Simulation summary

Calculations on MgTaN2 (P63/mmc) with r²SCAN yield a shear modulus of 167 GPa and a Young's modulus of 408 GPa.
Calculations on SnO2 (Pnma, No. 62) (NSP calculation) with PBE0 yield a theoretical least direct gap of 4.09 eV and a density of 6.31 g/cm³. When SnO2 (P42/mnm) is measured, the band gap is 3.5 eV (n-type electrode). When SnO2 (tetragonal, P42/mnm) is measured, the density is 6950 kg/m³ (293 K).
With r²SCAN, we obtain for the CsTlZnSiTe4(061) surface (C2/c, No. 15) (remark: perhaps lowered by a distortion) a surface energy of 0.09 J/m².
With r2SCANh, we obtain for ordered Ba0.5Sr0.5ZrSe0.5S2.5 (P21/m, No. 11) (remark: without LO-TO splitting) a top optical phonon of 357 cm⁻¹.
Calculations on the Hf2TaPt6(100) surface (Cmcm, No. 63) with r²SCAN yield a work function of 4.83 eV.
Calculations on Ca2Mg2Cu6Zn9 (R-3m, No. 166) with PBEsol yield a phonon-limited resistivity at 300 K along the best direction of 11.84 μΩ cm, a ratio of the highest to the lowest resistivity by direction of 1.09, a phonon-limited resistivity at 77 K by Ziman's formula of 2.15 μΩ cm, a rise of the phonon-limited resistivity with temperature at 300 K of 0.356 % per K, a Drude lifetime of the electrons at 300 K of 14.6 fs and a plasma energy in PBEsol of 5.17 eV.
Calculations on CsV2O5 (P21/c, No. 14) with r2SCAN+U yield a largest atomic moment of 0.67 μB, a magnetisation of 0.00 T and a lead of parallel spins over the best other order of -1 meV per magnetic atom.
With r2SCAN+rVV10, we obtain for the (001) surface of Ba2Sn (Pnma) an ionization potential of 2.33 eV.
With r²SCAN, we obtain for the Sr2TiTaO6(210) surface (Fm-3m, No. 225) a work function of 2.12 eV.
Calculations on the Ga3GeSbAs2(172) surface (Imm2, No. 44) with r²SCAN yield a surface energy of 0.69 J/m².
Calculations on the ordered Cd0.5Zn0.5P2(021) surface (Cc, No. 9) with r²SCAN (remark: may be polar) yield a surface energy of 0.67 J/m².
Calculations on Li2CdCl4 (P4122) (temperature: 600, bands: hse06, carriers: electrons, doping: 19) with strained cells' stresses (r2SCAN) yield a longitudinal modulus, as AMSET was given it of 47 GPa.